compound; space group; case; method; remark; γ_surf [J m⁻²]
BaAl2; P4/nmm; (001) surface; DFT-PBE; -; 0.21
NiCuBe2; Fm-3m; (331) surface, no spin; DFT-PBE; -; 2.13
KLiPt3Ga4; P4/mmm; (001) surface; DFT-PBE; -; 0.45
CsAu2Sn2; P-3m1; (0001) face, another cut; DFT (r2SCAN); -; 0.47
ScAu2In; Fm-3m; (100) face; r2SCAN+rVV10; -; 1.61
SrAuPb; F-43m; (100) face; DFT (r2SCAN); -; 0.61
Li2PdO3; C2/m; (10-1) face; DFT (r2SCAN); -; 1.30
Th2Os; P6/mmm; (11-20) face; r2SCAN+rVV10; -; 0.96
BeW2S7; C2; (001) face; r2SCAN+rVV10; -; 0.08
Er3Pt4; R-3; (11-20) face; DFT (r2SCAN); -; 1.34
ScO; Fm-3m; (100) face; DFT (r2SCAN); -; 1.08
calcite-type GaBO3; -; (10-14) face; DFT (r2SCAN); -; 0.87
Lu2C; R-3m; (10-17) face; DFT-PBE; -; 1.11
PtIrCl8; C222; (001) face; r2SCAN+rVV10; -; 0.15
BaAlGe; P-6m2; (0001) surface; DFT-PBE; -; 0.71
BaY2Au3Ge3; P-3m1; (0001) surface, another cut; DFT-PBE; perhaps lowered by a distortion; 0.69
Li2RuGe; F-43m; (331) face; DFT (r2SCAN); -; 1.07
C15 ZrV2; Fd-3m; (111) face; DFT (r2SCAN); -; 1.98
YSn2; Cmcm; (010) surface; DFT-PBE; -; 0.85
Cs3Cu4Se4; P2/m; (10-2) face; DFT-PBE; -; 0.18
In3SnI5; P-3m1; (10-10) surface; r2SCAN+rVV10; perhaps lowered by a distortion; 0.10
D022 Pd3In; -; (001) face; r2SCAN+rVV10; -; 1.91
Zr12P13Se11; Pmm2; (101) face; r2SCAN+rVV10; -; 1.06
CsLu4In5; P4/mmm; (001) face, another cut; DFT-PBE; -; 0.40